Simulation summary

Compound & Space group & Case & Functional & Remark & Result \\
\hline
HCOOH* → HCO* + OH* on CH$_{2}$CHCH$_{2}$-precovered Rh(111) (3.0 CH$_{2}$CHCH$_{2}$/nm²) & - & slab cell with a surface area of 1.01 nm² & RPBE//rev-vdW-DF2 & not checked against measurements & ΔE of reaction with adsorbates at infinite separation 0.40 eV \\
vacant O site in amorphous Ga–Zn oxide (Ga:Zn = 5:1) & - & - & HISS & a learned potential made the glass; not checked against measurements & standard deviation among sites of the lowest single-hop migration barrier of the vacancy, charge state +2 0.44 eV \\
N adatom on a bare Ru(10$\bar{1}$0) slab & - & coverage of 1.09 nm⁻² & r2SCAN+rVV10 & - & length of the shortest adsorbate-to-surface N-Ru bond 1.91 Å \\
reaction Ir(C2H4)2(Cp)* + O* → Ir(C2H4)2* + cyclo[CH(O)CHCHCHCH]* on Ir(211) & - & - & RPBE//rev-vdW-DF2 & an adsorbate's ring lies on the surface, and has nearly left its metal; the barrier may be far too high, as the path may not begin at the reactant's lowest pose; only an estimate, as no saddle converged & E$_{a}$ relative to separately adsorbed reactants 2.07 eV \\
trigonal yttrium oxide fluoride & - & substitutional scandium impurity at the yttrium site & HSE06 & this charge state isn't settled & shortest Sc–O bond length, q = -1 2.11 Å; distance of the Sc atom from the lattice site, charge -1 0.28 Å; shortest Sc–O bond length, q = -2 2.02 Å; distance of the Sc atom from the lattice site, charge -2 0.17 Å; shortest Sc–O bond length, q = -3 2.03 Å; distance of the Sc atom from the lattice site, charge -3 0.17 Å \\
aminated monoclinic HfO$_{2}$(001) with 3.8 bridging NH$_{2}$ and 3.8 bridging OH per nm² & - & band of the bend of OH bonded to two Hf (the lower in wavenumber of 2 such; 3 modes per cell) at the reacting site before the step N-H* + HfCl4 → N-HfCl3* + HCl, 1.1 nm² per periodic cell & r2SCAN+rVV10 & such values missed their lab check in r2SCAN+rVV10 & intensity-weighted band center in the harmonic approximation 847 1/cm; harmonic vibrational frequency upon H-to-D isotopic substitution 618 1/cm \\
rhodium monosilicide & Pnma & freestanding 1.28-nm-thick (001)-oriented thin film, 16-atomic-layer slab, both surfaces Si-terminated, unrelaxed spacing of 0.93 Å to the subsurface Rh layer, T = 300 K, transport along [010] & PBEsol + non-self-consistent spin-orbit coupling on rescaled r2SCAN geometries & not checked against measurements & ballistic-limit G/W (chemical potential shift Δμ = -0.2 eV) 6.49 G₀/nm; ballistic-limit G/W (chemical potential shift Δμ = -0.1 eV) 6.80 G₀/nm; ballistic-limit G/W (chemical potential shift Δμ = +0.1 eV) 9.76 G₀/nm; ballistic-limit G/W (chemical potential shift Δμ = +0.2 eV) 11.1 G₀/nm \\
Co atom inserted into amorphous ZrO$_{2}$ & - & q = +1 e, averaged over the simulation cells & r²SCAN & a learned potential made the glass & Q$_{Bader}$(Co) at the initial minimum of the migration path 0.88 e; total magnetisation at the starting point of the migration path 2 μ_B; shortest interatomic distance to Co in the initial state of migration 1.97 Å; strain energy of the amorphous host at the initial state of the hop 0.80 eV \\
zinc-blende gallium(III) arsenide & - & beryllium-arsenic pair (Be$_\text{Ga}$–As$_\text{Ga}$), charge +1, atom: Be with 4 As at 2.27 to 2.34 Å, part of the defect & r²SCAN & - & Be Bader charge q (ground state) 1.54 e \\
MgO & Fm-3m & Li on Mg's site next to Sc on Mg's site, charge +1, spin 1/2, about Cs symmetry, nucleus: O with 5 Mg at 2.06 to 2.11 Å and 1 Li at 2.07 Å, 2.99 Å from the atom with the most spin, mean of 2 alike & r2SCAN on HSE06 geometries & HSE06, which gave the structure, may spread the hole too far & nuclear quadrupole coupling constant of ¹⁷O -1.26 MHz; atomic spin population (Voronoi partitioning) 0.067 electrons \\
diamond(100)-(2×1) with each dimer atom capped by one H & - & etch step (*C)2(*CH)CH + HCl(g) → (*C)(*CH)CHCl + *CH (HCl breaking the C-C back bond), A$_{cell}$ = 1.01 nm² & transition-state theory on HSE06-D3(BJ)//r2SCAN+rVV10 & r2SCAN+rVV10 missed its lab check on barriers & log10 of the reaction rate per free site in s⁻¹ from the gas phase at 1 Torr and 25 °C -66.2; log10 of the reaction rate per free site in s⁻¹ from the gas phase at 1 Torr and 250 °C -36.7; log10 of the reaction rate per free site in s⁻¹ from the gas phase at 1 Torr and 600 °C -21.0; log10 of the elementary-step rate constant in s⁻¹ from the adsorbed state at T = 25 °C -60.3; log10 of the elementary-step rate constant in s⁻¹ from the adsorbed state at T = 250 °C -29.9 \\
aqueous-phase scission of the zirconium–oxygen bond in Zr(OH)F$_{2}$-OZr(OH)$_{3}$ (a molecular model for ZrO$_{2}$) by H$_{3}$PO$_{4}$ & - & 1 M etchant, 3 more waters treated explicitly, bond from the metal to the incoming group forms first & ωB97M-V/C-PCM//B3LYP-D4 & this method missed its lab check; includes the metal's uptake of water; the metal may hold too few waters; forms with a further bridge, which can be much lower, were left out & ΔG of INT3 vs. separated reactants (bond intact, new ligand other than H2O on the metal, 25 °C) -185.9 kJ/mol; ΔG(isolated reactants → Zr–O cleavage TS4) at 25 °C -142.9 kJ/mol; relative free energy of the product complex (PC) at 25 °C, with the sum of the isolated reactants set to zero -149.5 kJ/mol \\
pristine NiSi(010) in the Pnma setting with b as the smallest lattice parameter & - & C atom (bonded to H and 2 C; one of 4 alike) of intact adsorbed benzotriazole, surface coverage 0.89 nm⁻² & PBEsol ΔSCF on r2SCAN+rVV10 geometries & not checked against measurements; the thin slab distorts; the surface is metastable, as it has a lower form & core-level C 1s binding-energy shift (relative to C bonded to H and 2 C in gaseous benzotriazole, a mean over 4 such atoms, after adding the adsorbate-free surface's work function) -1.41 eV \\
4H-carborundum & - & vacancy-magnesium pair (V$_\text{C}$–Mg$_\text{Si}$), 4H polytype, charge 0, Cs symmetry, atom: the defect's Mg, with 3 C as neighbours & r²SCAN & - & largest wavenumber from the one-atom partial Hessian (rest of the lattice frozen) 401 1/cm; ν̃_E (intermediate-stiffness axis, all other atoms fixed) 377 1/cm; Einstein-oscillator wavenumber ν̃_E for one atom vibrating along its axis of smallest force constant in an otherwise rigid lattice 267 1/cm \\
hexagonal La2O3 & P-3m1 & Ge on La's site, charge 0, spin 1/2, about C3v symmetry, nucleus: La with 7 O at 2.39 to 2.74 Å, 5.78 Å from the atom with the most spin, mean of 3 alike & PBEsol on HSE06 geometries & this charge is never the stable one & atomic spin population (Voronoi partitioning) 0.001 electrons \\
Cu(CH3N(CH3)CH2C(CH3)O) adsorbed on Al/Cu-terminated θ-CuAl2(101) & - & - & rev-vdW-DF2 & - & d(Cu_ads–Al_surf), shortest 2.42 Å; shortest bond from adsorbate Cu to surface Cu 2.56 Å; d(C_ads–Al_surf), shortest 2.06 Å; d(O_ads–Al_surf), shortest 1.85 Å; d(O_ads–Cu_surf), shortest 2.19 Å; d(C–C) in the adsorbate 1.53 Å \\
intermediate in the aqueous cleavage of the Si-H bond of Si-H at a corner of a ten-atom cage cut from silicon and capped with H, as on a (111) face (a cluster model of silicon) by F⁻ with NH4⁺ & - & 3 further explicit waters, etchant at 1 mol/L, its parts already together, associative path; at this point: adduct & B3LYP-D4/C-PCM & - & Si–H distance to the leaving group 1.493 Å; d(Si–F) of the new bond 1.880 Å; bond angle between the newly attached and departing groups 88 degrees \\
alpha-Al2O3 & R-3c & Y on Al's site next to Zn on Al's site, charge +2, spin 3/2, about C1 symmetry, nucleus: Y with 8 O at 2.07 to 3.02 Å, part of the defect, 3.04 Å from the atom with the most spin & PBEsol on HSE06 geometries & the ground state is unsure; the isotropic part lacks core polarization & ⁸⁹Y isotropic hyperfine coupling constant -3.57 MHz; ⁸⁹Y dipolar hyperfine coupling constant T (A∥ = A$_{iso}$ + 2T) -1.37 MHz \\
wurtzite-structure CdSe (P6₃mc) with an Br concentration of 1.1×10²¹ cm⁻³, i.e. 6.25% of the Se replaced & - & regular array of uncharged dopant atoms, r2SCAN+rVV10-optimized cell of the undoped host, spin-orbit effects omitted & TASK on r2SCAN geometries & the same calculation in HSE06 missed its lab check & computed shift in bandgap energy from the undoped to the doped crystal (host-like band edges) -0.106 eV \\
amorphous InGaZnO_x (In/Ga/Zn molar ratio 1/4/1) & - & O atom (neighbours Ga at 1.80 Å (which has 4 O), Ga at 1.85 Å (4 O), Ga at 2.30 Å (4 O); 2.71 Å from the defect) at an O vacancy (charge +1; the missing O was bonded to 2 Ga and 1 Zn; nearest metals Ga at 1.7 Å, Ga at 2.5 Å, Zn at 2.6 Å, Ga at 2.9 Å and Ga at 3.5 Å) & r²SCAN & a learned potential made the glass; it may ionize in a larger cell; this form is never the stable one in HSE06 & s-orbital spin population in the atom's PAW sphere 0.013 electrons; p-electron spin moment of the atom within its PAW sphere 0.027 electrons \\
a-CaMgSi$_{2}$O$_{6}$ & - & reaction Ca-O + H2 → Ca-H + H-O of one molecule with one Ca-O bond, at one 2.31 Å bond chosen for a low-lying TS, where the attacked Ca has 6 O neighbors and the leaving O has 1 Si and 2 Ca, at 108° and 132° to the bond & transition-state theory on r2SCAN+rVV10 & not checked against measurements; a learned potential made the glass; other bonds change too; may be several orders of magnitude too high; the search is unsure in glasses with a metal; the attacked bond doesn't fully break; no tunnelling or back reaction & log10 of the reaction rate constant k in s⁻¹ at 25 °C, starting from the molecular precursor state beside the bond -3.3; base-10 logarithm of the per-bond reaction rate in s⁻¹ under equilibrium with the gas phase (p = 1 bar, T = 25 °C) -10.3 \\
RhCl adsorbed on Al/Rh-terminated RhAl(110) precovered with 4.9 I per nm² & - & 1.01 nm² cell & rev-vdW-DF2 & - & adsorbate net charge from Bader charge analysis -1.18 e; ΔWF on adsorption 0.11 eV; ω$_{max}$ of the adsorbate (harmonic) 287 1/cm \\
CoCl2(10-14) with one added CoCl2 unit & - & reaction Co* + 2 Cl* + 2 THF(g) → CoCl2(THF)2(g) at the added Co atom (originally bonded to 4 Cl), 1.49 nm² cell & rev-vdW-DF2//r2SCAN+rVV10 & not checked against measurements; its electronic state is in doubt & overall reaction energy per removed atom -0.44 eV \\
oxygen vacancy near the interface between amorphous Al$_{2}$O$_{3}$ and SnO(001) & - & in a-Al$_{2}$O$_{3}$, 3.8 Å from interface 2, site bonded to 3 Al, E$_{F}$ at the SnO VBM, referenced to molecular O$_{2}$ & r2SCAN+rVV10 & one site in one model; a nearby site is lower; a lower state of another sort isn't counted; not converged with the cell's size; a lower structure may be missing; not checked against measurements & formation energy, charge state +2 8.77 eV \\
wurtzite gallium(III) nitride & P6$_{3}$mc & iron-fluorine pair (Fe$_\text{Ga}$–F$_\text{N}$), charge +1, spin 2, about Cs symmetry, nucleus: Ga with 4 N at 1.92 to 1.96 Å, 3.21 Å from the atom with the most spin, mean of 2 alike & PBEsol on HSE06 geometries & - & e²qQ/h for ⁶⁹Ga 5.16 MHz; atomic spin population (Voronoi partitioning) 0.012 electrons \\
a-Al$_{2}$O$_{3}$-coated a-InGa$_{3}$Zn$_{2}$O$_{8}$ & - & O atom (bonded to 2 Ga at 1.84 to 1.93 Å and 1 In at 2.16 Å; 1.5 Å from the defect's centre; 6.6 Å into the amorphous InGa3Zn2O8 from the interface) at an O vacancy (charge +2; 6.5 Å into the amorphous InGa3Zn2O8 from the interface) in a stack & PBEsol ΔSCF on HSE06 geometries & atoms' shifts narrowly missed their lab check; one small model of the interface; includes a wider rearrangement of the stack; atoms move off their sites & ΔBE (O 1s, same atom, with defect minus without) 0.44 eV; initial-state O 1s binding energy shift relative to the same atom in the defect-free structure 0.71 eV; final-state component of the O 1s CLS vs. the same atom in the defect-free cell -0.27 eV \\
(10$\bar{1}$0) surface of AlN with one NH$_{2}$ group bonded to each outermost aluminum and one hydrogen atom to each outermost nitrogen & - & band of the Al-N stretch of NH2 bonded to Al (mixed with the motion of the slab's own bonds; rock of NH2 bonded to Al; 5 modes per cell) at the reacting site after the step N-H* + HfCl4 → N-HfCl3* + HCl, 0.9 nm² per periodic cell & PBEsol & the product may have lower forms & average length of the stretching bonds 1.832 Å \\
In$_{2}$O$_{3}$ (Ia-3) doped with zirconium to 4.8×10²⁰ cm⁻³ (1.56% of the indium sites) & - & uncharged dopants in a regular array, each next to 6 oxygen atoms, r2SCAN lattice as before doping, point symmetry 2 at the dopant, SOC ignored & r²SCAN & the same calculation in HSE06 missed its lab check; another form is close in energy, and other methods may prefer it & computed shift in bandgap energy from the undoped to the doped crystal (host-like band edges) 0.046 eV \\
bare Si0.5Ge0.5(100), with buckled dimers (p(2×2)) & - & surface Si atom (bonded to 2 Ge, and to 2 O of the adsorbate; 1.2 Å below the adsorbate-free surface's top heavy atom) beside reacted O2 (split into O (on Si) and O (on Ge and Si)), coverage 0.82 per nm² & HSE06 ΔSCF on r2SCAN+rVV10 geometries & one random arrangement of the alloy; other products may be lower & E$_{B}$(Si 2p3/2) (adsorbate-free surface E$_{vac}$ = 0, calibrated to one experimental line) 105.74 eV; E$_{B}$(Si 2p3/2) − E$_{B}$(substrate Si 2p3/2) 1.52 eV \\
α-cristobalite SiO$_{2}$(101) surface with 4.9 NH$_{2}$ groups per nm² & - & etch step (*O)2SiF2 + HF(g) → (*O)SiF3 + *OH (HF breaking the Si-O back bond, with a neighbouring group of the surface as the proton's relay; once the site has reacted with 1 HF), A$_{cell}$ = 1.63 nm² & r2SCAN+rVV10 & the surface is metastable, as it has a lower form & ZPE correction to E$_{a}$ (adsorbed state → TS) -0.05 eV; zero-point energy correction to the TS energy with respect to the isolated reactants 0.04 eV; ZPE correction to the reactant adsorption energy 0.09 eV; ΔZPE of reaction, from isolated reactants to product 0.12 eV \\
low-density a-InGaZnO$_{4}$ model with ρ = 5.24 g·cm⁻³ & - & O atom (bonded to 1 Ga and 2 Zn; to 1 In and 2 Zn without the defect; 2.90 Å from the defect) at an O vacancy holding two H (charge 0; as two H on metals; the missing O was bonded to 1 In, 1 Ga and 1 Zn; nearest metals Ga at 1.7 Å, Zn at 2.0 Å, In at 2.6 Å, Zn at 3.0 Å and In at 3.6 Å) & HSE06 on r2SCAN geometries & such values missed their lab check; a learned potential made the glass; includes a lasting rearrangement of the glass & electric quadrupole coupling constant C_Q of the O-17 nucleus 4.17 MHz \\
a-WO$_{3}$ & - & one He atom, at the limiting aperture of a single model cell, centered 3.65 Å from the closest atom of the undeformed glass, with a nearest contact of 3.64 Å from diffusant He to network O & transition-state theory on r2SCAN+rVV10 & not checked against measurements; a learned potential made the glass; its cells are open ones, with large voids; may be far too high, as there is hardly a barrier; the top is approximate, as no saddle converged; uncertain by an order of magnitude or more; a real film may be far more permeable & log10 permeability coefficient (mol m⁻¹ s⁻¹ Pa⁻¹) for that cell at 25 °C, dilute gas -11.9; log10 permeability coefficient (mol m⁻¹ s⁻¹ Pa⁻¹) for that cell at 200 °C, dilute gas -11.8; log10 permeability coefficient (mol m⁻¹ s⁻¹ Pa⁻¹) for that cell at 400 °C, dilute gas -11.8 \\